DFT results

We ran MACE-MPA-0 (machine-learned potential) on Mo2WO9 (space group Cmmm, No. 65) and found that its volume is 15.6 Å³/atom.
When the (001) surface of cotunnite-type BaBr2 (9.9 Å slab) is calculated with PBE0@PBE, the calculated lowest direct bandgap is 6.485 eV.
We ran PBEsol on the (100) surface of Cd2ZnS2Se (space group I-4m2, No. 119) (8.1 Å slab) and found that its electron affinity is 4.21 eV.
When the (010) surface of TiTaAl6 (space group C2/m, No. 12) (3.8 Å slab) is calculated with PBEsol, the average DOS within approximately ±0.2 eV of the Fermi level is 0.951 states/eV per atom.
We ran optB88-vdW on the (110) surface of SnS2 (space group Pa-3, No. 205) (9.0 Å slab) and found that its electron work function is 5.57 eV. As measured, SnS2 (phase not stated) has a work function of 4.81 eV (single crystal, 300 K, slight surface contamination, photoemission).
We ran PBEsol on the neutral C vacancy (V_{C}) (site 1 of 2) in 4H-SiC (space group P63mc, No. 186) (supercell of 32 atoms) and found that its mean outward relaxation of the nearest neighbours around the defect is 0.026 angstrom and its max. displacement of host atoms is 0.050 angstrom.
We ran PBEsol on the (100) surface of MgHg4Te5 (space group I-4m2) (9.2 Å film) and found that its mean distance to the closest neighbouring atom is 2.764 angstrom, its slab thickness between the outermost nuclei is 7.501 angstrom and its minimum interatomic distance is 2.748 angstrom.
We ran PBEsol on Ti substituting for Hf (8-fold site) in Hf5GaSn3 (space group P63/mcm) (1 in 20) and found that its average DOS within approximately ±0.4 eV of the Fermi level is 0.563 states/eV per atom.